Task: estimate the r²SCAN result for cubic perovskite RbMgF3.
Answer: cell volume per atom 13.4 A^3/atom

Q: What does HSE give for SrSI [P2_1/c]?
A: The calculated direct gap E_g^dir is 3.48 eV.